Simulation summary

Hf₄AgSnN₂ [P6̄m2] by r2SCAN → mean atomic volume 16 Å3/atom
CsAlC₂S₆ [R3̄] by r2SCAN → mean atomic volume 25 Å3/atom